r2SCAN, with independent particles run on orthorhombic Y3Ni6Zn5 in Immm finished: film k at 248 nm = 1.94, index of refraction of the film at 248 nm = 1.35
HSE06 hybrid DFT run on tetragonal LaYV2O8 in I-4m2, temperature: 50 finished: BTE-predicted c-direction phonon thermal conductivity κph at 50 K in HSE06 = 89.50 W/(m·K)